Computed values

BeAlB [F-43m] / HSE06 / smallest vertical energy difference, up to 5 eV, between the electron band and the next band near the conduction band edge in HSE06 1.19 eV
monoclinic AgAuSiSe3 [Cc, No. 9] / r²SCAN+rVV10 / largest principal value of the r2SCAN BTE lattice thermal conductivity tensor at room temperature 0.58 W/(m·K)
hexagonal ScTiBe10 [P6/mmm, No. 191] / phonons alone in r²SCAN, at 300 K / electronic mean free path ℓ at room temperature calculated with r²SCAN 8.4 nm
orthorhombic K3InSb2 [Ibam, No. 72] / r²SCAN+rVV10 / formation energy -0.6 eV per atom